Computed values

MACE-MPA-0 (machine-learned potential) gives BaSrZrSnO6 (I-4) (remark: doubtful: the cell and its end members may not have kept one structure) an energy of mixing from Sr2ZrSnO6 and Ba2ZrSnO6 in the I4/m structure of 9.379 meV/atom.